Computed values

Calculations on an In atom (bonded to 5 O and 1 H; to 5 O without the defect; 1.90 Å from the defect) at interstitial H (charge -1; as H on metal; nearest metals Zn at 1.7 Å, In at 1.9 Å, In at 3.4 Å, Zn at 3.5 Å and Ga at 3.5 Å) in low-density non-crystalline InGaZnO₄ (mass density 4.75 g/cm³) with LAK on r2SCAN geometries (remark: such values missed their lab check, which had only other elements; a learned potential made the glass; usually not the lowest form at this charge; includes a lasting rearrangement of the glass) yield a ¹¹⁵In NMR quadrupolar coupling parameter C_Q of 310 MHz.